Simulation summary

Formula; System; Method; Remark; Initial-state indium 1s core-electron binding energy minus its mean value in the film without defects [eV]; Initial-state In 1s core-level binding energy shift relative to the same atom in the defect-free structure [eV]
amorphous In-Zn oxide (In:Zn = 2:1); "In atom (neighbours O at 2.05, 2.05, 2.13, 2.13 and 2.48 Å; nearest metal Zn at 3.21 Å; 3.12 Å from the defect) at interstitial H (charge +1; as a hydroxyl; nearest metals Zn at 2.3 Å, Zn at 2.4 Å, In at 2.7 Å, Zn at 2.9 Å and In at 2.9 Å)"; DFT-r2SCAN; "not checked against measurements; a learned potential made the glass; without the cell's charged background, about 0.2 eV higher per unit of positive charge; with the core hole its sign may differ"; 0.08; 0.23
amorphous multicomponent oxide with In, Ga and Zn cations in a mole ratio of 1:4:1; "In atom (with a share of the trapped electrons; neighbours O at 2.13, 2.19 and 2.21 Å; nearest metal Ga at 2.80 Å; 4.32 Å from the defect) at interstitial H (charge -1; as a hydroxyl; nearest metals Ga at 2.3 Å, Zn at 2.6 Å, Ga at 2.6 Å, In at 2.8 Å and Zn at 2.9 Å)"; DFT-r2SCAN; "not checked against measurements; a learned potential made the glass; metals trap two of the electrons, and in HSE06 such forms are almost never as stable as charge +1; includes a lasting rearrangement of the glass; without the cell's charged background, about 0.2 eV higher per unit of positive charge; with the core hole its sign may differ"; 0.03; -0.56
In-Zn-O in the amorphous phase (In:Zn at. ratio 1:2); "In atom (bonded to 6 O; 3.24 Å from the defect) at interstitial H (charge -1; as a hydroxyl; nearest metals Zn at 2.4 Å, In at 2.5 Å, Zn at 2.6 Å, In at 2.7 Å and Zn at 2.7 Å)"; DFT-r2SCAN; "not checked against measurements; a learned potential made the glass; it may ionize in a larger cell; metals trap two of the electrons, and in HSE06 such forms are almost never as stable as charge +1; without the cell's charged background, about 0.2 eV higher per unit of positive charge; with the core hole its sign may differ"; 0.21; 0.05
amorphous In2O3 (a-In2O3); "In atom (bonded to 6 O; 2.73 Å from the defect) (the higher in shift of 2 such) at interstitial H (charge -1; as a hydroxyl; nearest metals In at 2.6 Å, In at 2.7 Å, In at 2.7 Å, In at 2.7 Å and In at 2.9 Å)"; DFT-r2SCAN; "not checked against measurements; a learned potential made the glass; it may ionize in a larger cell; metals trap two of the electrons, and in HSE06 such forms are almost never as stable as charge +1; without the cell's charged background, about 0.2 eV higher per unit of positive charge; with the core hole its sign may differ"; 0.11; 0.30
In-Ga-O in the amorphous phase (In:Ga at. ratio 2:1); "In atom (bonded to 5 O; to 6 O without the defect; 2.45 Å from the defect) at an O vacancy holding one H (charge +1; as H on metal; the missing O was bonded to 2 In and 1 Ga; nearest metals In at 1.9 Å, Ga at 2.0 Å, In at 2.5 Å, In at 3.4 Å and In at 3.4 Å)"; DFT-r2SCAN; "not checked against measurements; a learned potential made the glass; without the cell's charged background, about 0.2 eV higher per unit of positive charge; with the core hole its sign may differ"; 0.24; 0.42
amorphous In-Ga oxide (In:Ga = 1:2); "In atom (neighbours O at 2.03, 2.14, 2.16, 2.16, 2.20 and 2.34 Å; nearest metal Ga at 2.99 Å; 3.33 Å from the defect) at interstitial H (charge +1; as a hydroxyl; nearest metals Ga at 2.6 Å, Ga at 2.6 Å, Ga at 2.7 Å, Ga at 3.1 Å and In at 3.3 Å)"; DFT-r2SCAN; "not checked against measurements; a learned potential made the glass; includes a lasting rearrangement of the glass; without the cell's charged background, about 0.2 eV higher per unit of positive charge; with the core hole its sign may differ"; -0.27; 0.31